Computed values

Within r2SCAN meta-GGA, Ir2FeGa (I4/mmm, tetragonal) is found to have an absorption cross section per particle volume (C_abs/V) for a small sphere immersed in water, 400 to 700 nm of 8.6 μm²/μm³ and an absorption cross section per particle volume (C_abs/V) for a small sphere immersed in water, 700 to 1350 nm of 4.3 μm²/μm³. Within r2SCAN meta-GGA, CaCoIr (Imma, orthorhombic) is found to have an occupation n_3d per Co atom of 7.8, a cobalt 3d band centre (filled states only, Fermi level at zero) of -2.43 eV, an occupation n_5d per Ir atom of 8.3 and an iridium 5d band centre (filled states only, Fermi level at zero) of -2.79 eV. Within r2SCAN+U+rVV10, KNaCo2Cl6 (C2/c) is found to have a NN Co–Cl separation of 2.23 Å, a NN Na–Cl separation of 2.71 Å and a NN K–Cl separation of 3.03 Å. Within r2SCAN meta-GGA, Ba12Au6In (Im-3) is found to have a K_0 of 16 GPa. CaLa2Pd (Pnma) was studied in r2SCAN meta-GGA, where its net magnetization equals 0.044 T and its spin polarisation P(E_F) equals -3 %. Within HSE06 hybrid DFT, KBe2H5 (C2, monoclinic) is found to have a calculated minimum direct band gap of 6.62 eV and a calculated electronic band gap E_g with SOC included of 5.82 eV. Ag3Ga11 (Cm, monoclinic) was studied in r2SCAN meta-GGA, where its volume equals 19 Å³/atom. Sc2MgHfRh4 (R-3m, rhombohedral) was studied in r2SCAN meta-GGA, where its imaginary dielectric function ε_2 (interband only) at 3 eV equals 9.2 and its imaginary dielectric function ε_2 (interband only) at 5 eV equals 14.